We ran r2SCAN+rVV10 on a-In$_{0.85}$Sn$_{0.08}$Al$_{0.07}$O$_{1.54}$ (remark: a learned potential made the glass) and found that its harmonic specific heat at 500 K is 0.430 J/g·K and its harmonic specific heat at 600 K is 0.442 J/g·K.
When a-Zr$_{0.75}$Al$_{0.15}$Ta$_{0.1}$O$_{1.975}$ is calculated with DFT-r2SCAN (remark: a learned potential made the glass), the ε$_s$ is 19.250.